DFT results

amorphous InGaZnO4 (cooled at 3 K/ps), Ga atom (bonded to 4 O at 1.84 to 1.93 Å) (the lower in coupling of 2 such), defect-free, quenched sample 4 by LAK on r2SCAN geometries (remark: such values missed their lab check; a learned potential made the glass) -> C_Q (e²qQ/h) of ⁷¹Ga -16.0 MHz